Computed values

formula, case, functional, remark, net spin moment (charge state +2) [μB], "length of the Ti atom's shortest bond, to C (charge state +2) [Å]", intrinsic atomic orbital (IAO) charge of the Ti atom (charge state +2) [e]
titanium in place of silicon close to where SiO2 meets the polar surfaces of the 4H polytype of SiC, "within the 4H-SiC layer, 1.3 Å from its C-polar (000-1) face adjoining SiO2 at interface 2, site bonded to 4 C", HSE06, one site in one model, 0.00, 1.983, 1.25